First-principles data

α-Al2O3 (space group R-3c), Mg on Al's site next to a vacancy of Al, charge -1, spin 1/2, about C1 symmetry, nucleus: Al with 6 O at 1.85 to 1.96 Å, 3.98 Å from the atom with the most spin by DFT-HSE06 (remark: the ground state is unsure) → quadrupole coupling constant C_Q(²⁷Al) 2.74 MHz, EFG asymmetry parameter η 0.63, spin density integrated over the atom's Voronoi cell 0.006 electrons, site-projected net spin of s character (PAW sphere) 0.001 electrons, p-orbital spin population in the atom's PAW sphere 0.003 electrons, d-orbital spin population in the atom's PAW sphere 0.002 electrons
aluminum nitride (AlN), silicon-for-aluminum substitution (Si_Al), charge 0, spin 1/2, about Cs symmetry, nucleus: Al with 4 N at 1.88 to 1.91 Å, 5.22 Å from the atom with the most spin, mean of 2 alike by DFT-HSE06 (remark: this charge is never the stable one) → quadrupole coupling constant C_Q(²⁷Al) 2.37 MHz, EFG asymmetry parameter η 0.41, spin density integrated over the atom's Voronoi cell 0.009 electrons, site-projected net spin of s character (PAW sphere) 0.004 electrons, p-orbital spin population in the atom's PAW sphere 0.002 electrons